Computed values

## rutile tin dioxide, Cd incorporated on the Sn sublattice (Cd_Sn), charge 0, spin 1, about D2h symmetry, nucleus: Sn with 6 O at 2.05 to 2.07 Å, 2.05 Å from the atom with the most spin, mean of 8 alike
hybrid DFT (HSE06) results
remark: the isotropic part lacks core polarization
a_iso(¹¹⁹Sn): 84.7 MHz
anisotropic part (A∥ − a)/2 of the ¹¹⁹Sn hyperfine interaction: -1.35 MHz